First-principles data

Formula, System, Functional, Remark, Result
a-Nb2O5, "one triplet O2 molecule, static structure, most stable location in one simulation box, center-to-nearest-atom distance in undisturbed glass: 2.87 Å, shortest O···O contact: 2.92 Å", r²SCAN+rVV10, a learned potential made the glass; the search can miss sites where the gas takes an electron or reacts, atoms-in-molecules (AIM) net molecular charge -0.03 e; molecular spin moment ratio μ_mol/μ_free 0.99; guest molecule bond length 1.224 Å; largest single-atom displacement of the glass network 0.06 Å; strain energy E_strain of the host glass 0.01 eV
a-SnO2, "one H2O molecule, static, min.-energy site, 1 cell, d(center–nearest atom) = 1.99 Å in pristine glass, min. contact d(H···O) = 1.45 Å", r²SCAN+rVV10, "a learned potential made the glass; for the intact gas, which may also react with the glass", atoms-in-molecules (AIM) net molecular charge -0.02 e; largest bond distance within the molecule 1.024 Å; largest single-atom displacement of the glass network 0.72 Å; strain energy E_strain of the host glass 1.05 eV
a-As2Se3, "one triplet O2 molecule, at the top of the barrier in one periodic cell's bottleneck, closest contact 2.91 Å between O of the gas and As of the glass, opening centred 1.57 Å from the nearest atom of the undisturbed structure", r²SCAN+rVV10, "a learned potential made the glass; the search can miss sites where the gas takes an electron or reacts; one of the path's saddles is unconfirmed, so the barrier may be too low", atoms-in-molecules (AIM) net molecular charge -0.15 e; molecular spin moment ratio μ_mol/μ_free 0.94; guest molecule bond length 1.233 Å; largest single-atom displacement of the glass network 1.53 Å; strain energy E_strain of the host glass 0.48 eV
a-MgAl2O4, "one triplet O2 molecule, at one cell's bottleneck, in a ring of 5 Al and 5 O atoms, centred 1.21 Å from the nearest atom of the undisturbed glass, closest contact O to Al 2.15 Å, at the transition state", r²SCAN+rVV10, "a learned potential made the glass; bonds of the glass change; the search can miss sites where the gas takes an electron or reacts; for the intact gas, which may also react with the glass; the gas is partly an ion, which semilocal DFT favours; a lower path may be missing", atoms-in-molecules (AIM) net molecular charge -0.39 e; molecular spin moment ratio μ_mol/μ_free 0.83; guest molecule bond length 1.279 Å; largest single-atom displacement of the glass network 1.35 Å; strain energy E_strain of the host glass 1.87 eV; residual strain energy after gas removal 1.25 eV
SiO2 glass with six Si atoms per OH group (represented by Si36O75H6), "one NO molecule, at one cell's bottleneck, in a ring of 6 Si and 6 O atoms, centred 1.96 Å from the nearest atom of the undisturbed glass, closest contact N to O 2.40 Å, at the transition state", r²SCAN+rVV10, the glass is a bond-switching model; the search can miss sites where the gas takes an electron or reacts, atoms-in-molecules (AIM) net molecular charge -0.07 e; molecular spin moment ratio μ_mol/μ_free 0.96; guest molecule bond length 1.169 Å; largest single-atom displacement of the glass network 0.61 Å; strain energy E_strain of the host glass 0.36 eV
amorphous InGaZnO4, "one N2 molecule, at one cell's bottleneck, in a ring of 4 In, 2 Zn and 6 O atoms, centred 1.84 Å from the nearest atom of the undisturbed glass, closest contact N to Zn 2.06 Å, at the transition state", r²SCAN+rVV10, a learned potential made the glass; bonds of the glass change; a lower path may be missing, atoms-in-molecules (AIM) net molecular charge -0.16 e; guest molecule bond length 1.118 Å; largest single-atom displacement of the glass network 1.12 Å; strain energy E_strain of the host glass 2.77 eV
a-TiSi2O6, "one NH3 molecule, static, min.-energy site, 1 cell, d(center–nearest atom) = 2.26 Å in pristine glass, min. contact d(H···O) = 1.79 Å", r²SCAN+rVV10, a learned potential made the glass; bonds of the glass change, atoms-in-molecules (AIM) net molecular charge 0.15 e; largest bond distance within the molecule 1.032 Å; largest single-atom displacement of the glass network 0.82 Å; strain energy E_strain of the host glass 0.75 eV
a-Ta2O5, "one triplet O2 molecule, static structure, most stable location in one simulation box, center-to-nearest-atom distance in undisturbed glass: 2.51 Å, shortest O···O contact: 2.62 Å", r²SCAN+rVV10, a learned potential made the glass; the search can miss sites where the gas takes an electron or reacts, atoms-in-molecules (AIM) net molecular charge -0.04 e; molecular spin moment ratio μ_mol/μ_free 0.97; guest molecule bond length 1.224 Å; largest single-atom displacement of the glass network 0.12 Å; strain energy E_strain of the host glass 0.08 eV
a-LaAlO3, "one N2 molecule, static, min.-energy site, 1 cell, d(center–nearest atom) = 2.39 Å in pristine glass, min. contact d(N···Al) = 2.25 Å", r²SCAN+rVV10, a learned potential made the glass; bonds of the glass change, atoms-in-molecules (AIM) net molecular charge -0.13 e; guest molecule bond length 1.113 Å; largest single-atom displacement of the glass network 2.03 Å; strain energy E_strain of the host glass 0.47 eV; residual strain energy after gas removal 0.18 eV
a-ZrSiO4, "one triplet O2 molecule, static structure, most stable location in one simulation box, center-to-nearest-atom distance in undisturbed glass: 2.52 Å, shortest O···O contact: 2.63 Å", r²SCAN+rVV10, a learned potential made the glass; bonds of the glass change; the search can miss sites where the gas takes an electron or reacts, atoms-in-molecules (AIM) net molecular charge -0.05 e; molecular spin moment ratio μ_mol/μ_free 0.98; guest molecule bond length 1.226 Å; largest single-atom displacement of the glass network 0.49 Å; strain energy E_strain of the host glass 0.11 eV